Task: estimate the r2SCAN with spin–orbit coupling + Boltzmann transport with a constant mean free path result for YPd3S4 (Pm-3n) (r2SCAN structure) (remark: not checked against measurements).
Answer: Δρ⊥/ρ0 (orbital, averaged over three axes, Bλ = 100 T·nm) 2.5 %, Δρ⊥/ρ0 (orbital, averaged over three axes, Bλ = 1000 T·nm) 70 %, longitudinal Lorentz-force magnetoresistance Δρ/ρ0 (three-axis mean, B × mean free path = 100 T nm) 1.2 % and longitudinal Lorentz-force magnetoresistance Δρ/ρ0 (three-axis mean, B × mean free path = 1000 T nm) 15 %